Calculated properties

At the HSE06 level, a neutral native oxygen interstitial in orthorhombic FrHO [Cmc21, orthorhombic] (36 atoms per supercell) shows a computed energy separation between the highest filled and lowest empty states of 2.252 eV, a net spin magnetisation per cell of 2 μB and a largest atomic spin magnetic moment of 1.116 μB.